DFT results

Within r2SCAN, SrCdF4 (P4/mmm) (remark: doubtful: the cell and its end members may not have kept one structure) is found to have an energy of mixing from CdF2 and SrF2 in the Fm-3m structure of 27.39 meV/atom.